DFT results

| Compound | Symmetry | System | experimental value | Functional | Remark | Result |
|---|---|---|---|---|---|---|
| (110)-oriented Fe2PtPd surface | Pmmm, #47 | 6.5 Å thick film | - | PBEsol | - | work function 5.01 eV |
| Al2Ge2O7 | C2/c | - | - | PBE0@PBE | - | calculated smallest direct gap 6.263 eV |
| trigonal tellurium | P3221, #154 | neutral O_i center, 27-atom host supercell, chemical potentials taken from the elemental phases | - | LDA | doubtful: it includes the strain energy of another functional's geometry | formation energy -1.10 eV |
| θ-Al2O3 | C2/m | (100) surface, 5.8 Å film | - | WC | - | ionization energy 7.14 eV |
| (001)-oriented potassium thioantimonate surface | I-43m, #217 | 15.3 Å thick film | - | PW91 | - | ionization energy 5.53 eV |
| BaCaSn2O6 | I-42m, #121 | - | - | HSE06+D3(BJ) | - | calculated band gap 3.35 eV |
| (100)-oriented CoNiCu surface | I4mm, #107 | 4.9 Å thick film | - | PBE | - | work function 4.12 eV |
| ScInSi2O7 | C2 | neutral O vacancy (site 3 of 4), 33-atom cell | - | r2SCAN | - | calculated widest gap near the Fermi level 3.571 eV; calculated gap between filled and empty levels 3.571 eV |
| ThScAs2 | P4/mmm | - | - | rev-vdW-DF2 | - | energy of mixing from ThAs and ScAs in the Fm-3m structure 100.4 meV/atom |
| (10-10)-oriented MoNbAs2 surface | P-3m1, #164 | 5.8 Å thick film | - | r2SCAN+SOC | - | work function 4.64 eV |
| (110)-oriented zinc blende aluminum nitride surface | - | 9.3 Å thick film | AlN (P63mc): ionisation energy = 9.5 eV (air-exposed epitaxial film, unchanged after sputter and anneal, synchrotron ARUPS) | LAK | - | ionization energy 5.87 eV |
| LiPd2Sn | Fm-3m, #225 | Au_Li center, substituted fraction x = 1/8 | - | PET-OMat-S (machine-learned potential) | - | substitution energy 1.05 eV |
| KCoNiIn9 | P-6m2 | - | - | MACE-MPA-0 (machine-learned potential) | - | bulk modulus 40 GPa |
| (11-20)-oriented InGa2SbAs2 surface | P3m1, #156 | 6.3 Å thick film | - | SevenNet-0 (machine-learned potential) | - | surface energy 0.40 J/m² |
| (110)-oriented TiCoCuAl surface | Pmm2, #25 | 4.4 Å thick film | - | PBEsol | - | work function 4.60 eV |
| dhcp aluminum | - | - | - | SCAN | - | density of states within about 0.2 eV of the Fermi level 0.385 states/eV per atom; mean Fermi velocity 13.43 10⁵ m/s |
| SnSiGe2 | Pmn21 | (100) surface, 4.1 Å film, hydrogen-capped | - | MACE-MPA-0 (machine-learned potential) | - | surface energy relative to the bulk and H2 molecules 0.200 J/m² |
| (010)-oriented HfMo surface | Cmmm, #65 | 14.7 Å thick film | - | PBE | - | surface energy 1.57 J/m² |
| (11-20)-oriented AuAg surface | P-6m2, #187 | 4.4 Å thick film | - | PBE | - | density of states within about 0.2 eV of the Fermi level 0.276 states/eV per atom |
| (010)-oriented TiVSi4 surface | Amm2, #38 | 5.2 Å thick film | - | PBE | - | surface energy 1.93 J/m² |
| NiMoP2 | P63/mmc, #194 | neutral P_Mo center, 32-atom simulation cell | - | r2SCAN | - | density of states within about 0.4 eV of the Fermi level 0.349 states/eV per atom |
| RhPtO4 | Cmmm, #65 | - | - | optB88-vdW | - | density of states within about 0.4 eV of the Fermi level 0.609 states/eV per atom |
| tetrataenite (NiFe) | - | Cu_Ni center, dopant: Cu, 25% | - | PBEsol | - | density of states within about 0.4 eV of the Fermi level 0.820 states/eV per atom; spin polarisation near the Fermi level -37.99 %; net spin moment of the cell 12.13 μB; largest spin moment on one atom 2.549 μB |
| YTaO4 | I-4m2 | (100) surface, 4.0 Å film | - | PBEsol | - | ionization energy 7.05 eV |
| ScZnAlO4 | R3m, #160 | - | - | r2SCAN | - | elastic constant C33 315.1 GPa; elastic constant C44 67.09 GPa; Poisson's ratio (Hill average) 0.327; longitudinal speed of sound in a polycrystal 8.118 km/s; transverse speed of sound in a polycrystal 4.114 km/s; elastic Debye temperature 621.6 K |
| NiSO | R3m, #160 | 2D slab, 1 ML | - | LDA | doubtful | ionization energy 5.31 eV |
| InGaSe2 | P63mc | sheet, 2 layers | - | LDA | doubtful | ionization energy 5.92 eV |
| (010)-oriented orthorhombic lanthanum tantalate surface | - | 22.0 Å thick film | - | PBEsol | - | calculated band gap 3.27 eV |
| TaMo2SnSe3S5 | P3m1 | - | - | LDA | - | volume 19.2 Å³ per atom |
| TiSSe | P63mc, #186 | 2D slab, 1 ML | - | PBE+D3(BJ) | - | electron affinity 5.69 eV |
| silicon phosphide | - | neutral Va_P center (site 2 of 3) in a sheet, 36-atom simulation cell | - | LDA | - | calculated gap between filled and empty levels 0.000 eV |
| (001)-oriented rock salt barium selenide surface | Fm-3m, #225 | 16.7 Å thick film | - | PBE | - | surface energy 0.28 J/m² |